DFT results

Task: estimate the RPBE result for a lone F ad-atom on Au(100) (remark: the same calculation in r2SCAN+rVV10 missed its lab check on barriers).
Answer: hopping diffusion barrier in the easiest direction 0.154 eV